Calculated properties

Compound, Space group, Method, Remark, Density [g/cm³]
Sr₃Rh₄As₄, No. 217, r²SCAN, -, 7.03
Ba₃OsN₃, No. 176, r²SCAN, -, 6.58
CePt₂Si₂, No. 129, r²SCAN, -, 10.9
ScPdAuSn, F-43m, r²SCAN, elastically unstable, 10.5